First-principles data

optB88-vdW on rev-vdW-DF2 geometries predicts that an ordered monolayer of the phosphonic acid C4H11O3P (R-PO(OH)2 → RPO3H* + ½ H2, R = butyl) on bare Cu(111) surface (coverage 5.21 molecules nm⁻², 2 per surface cell) (remark: this kind of calculation missed its lab check; such changes were mostly too negative; noisy by about 0.05 eV) has a work-function modification Δϕ due to the coating of -1.03 eV.